Simulation summary

formation of CH3C(C)CH3* and H* from CH3C(CH)CH3* on the Mo/N-terminated β-Mo2N(001) slab; harmonic transition-state theory on optB88-vdW//rev-vdW-DF2 (remark: the same calculation in rev-vdW-DF2 missed its lab check on barriers); lg(k_fwd/s⁻¹) at 200 °C: 11.6; lg(k_fwd/s⁻¹) at 300 °C: 11.9; lg(k_fwd/s⁻¹) at 400 °C: 12.2; common logarithm of the rate constant of the back reaction in s⁻¹ per site, at 300 °C and unit coverages: 6.6
gas-phase ion-pair dissociation e⁻ + ZrCl(OH)3 → Zr(OH)3⁺ + Cl⁻ + e⁻; ωB97M-V//ωB97X-D3(BJ) (remark: not checked against measurements); thermochemical threshold at 0 K: 7.89 eV